DFT results

Formula; System; Theory; Remark; Log10 of the uptake rate on Ru(0001) over that on SiOCH (150 °C); Log10 of the uptake rate on Ru(0001) over that on SiOCH (250 °C)
bare Ru(0001) versus methylated amorphous SiO2 (a model of SiOCH), with 2.8 Si-CH3 and 1.4 OH per nm²; "initial uptake of (1-ethyl-1,4-cyclohexadiene)(ethylbenzene)ruthenium after the inhibitor (dimethylamino)trimethylsilane (100 Pa; a full layer wherever it stays), precursor at 10 Pa"; transition-state theory on rev-vdW-DF2//r²SCAN+rVV10 (no better than guessing on published processes); "this method missed its lab check on sticking probabilities; first steps on ideal surfaces, not a film's selectivity; one patch of a glass that a learned potential made; the slab may have a lower form; this approach missed its lab check on selectivity; uptake on Ru(0001) is rough; uptake on SiOCH may be too low"; -7.4; -4.6